Simulation summary

| Crystal | Symmetry | Functional | Bulk modulus [GPa] |
|---|---|---|---|
| GaInSSe | #6 | PET-MAD-S 1.6+D3(BJ) (machine-learned potential) | 34 |
| Ni₂SrSi | #166 | DFT-HSE06 | 84 |
| TiBaN₂ | #122 | DFT-PBEsol | 102 |
| Ru₂Nb₂CN | #44 | PET-OMAD-S (machine-learned potential) | 228 |